Pd₇InGe₂ (1 0 0) (I4/mmm); r²SCAN; surface energy 1.35 J/m²
InSbSe (Pm); r2SCAN+rVV10; share of the equilibrium shape on its main form of face 66 %